* Si: silicon with 3 As added and 2 Si removed, in charge state +2, structure e81804: r2SCAN meta-GGA net change in energy since the start -0.49 eV
* HfO2: monoclinic HfO2 with 1 C and 4 H added, in charge state +2, structure 07bc7d: r2SCAN meta-GGA net change in energy since the start -0.60 eV
* SiC: 4H-SiC with 2 Al and 3 C added, and 2 Si removed, in charge state −1, structure 20c730: PBEsol net change in energy since the start -7.22 eV